First-principles data

crystal	system	theory	remark	result
reaction Ru(C6H6)(chd)* → Ru(C6H6)* + chd* on Ru(10-15) precovered with 5.9 O per nm²	1.69 nm² cell, chd: 1,3-cyclohexadiene	r2SCAN+rVV10//rev-vdW-DF2	the same calculation in rev-vdW-DF2 missed its lab check on clean surfaces' barriers; the barrier may be far too high, as the path may not begin at the reactant's lowest pose; the layer rearranges into a higher form than its reference, and a lower one may exist; the search may have missed a lower arrangement of the layer; no saddle was found on the path	peak energy of the proposed reaction pathway with respect to the gaseous reactant -2.75 eV; change in energy of the proposed path's highest point on going from the clean to the covered surface, both measured from the gas 1.52 eV
Si₂H₆* → 2 SiH₃* on Si-terminated TaSi₂(101̄2) with 6.5 nm⁻² of preadsorbed I	1.53 nm² surface supercell	r2SCAN+rVV10//rev-vdW-DF2	the same calculation in rev-vdW-DF2 missed its lab check on clean surfaces' barriers; the surface itself rearranges; the layer rearranges into a higher form than its reference, and a lower one may exist; the search may have missed a lower arrangement of the layer; any barrier to entering the layer is left out; no saddle, and the path may rise further	peak energy of the proposed reaction pathway with respect to the gaseous reactant 1.27 eV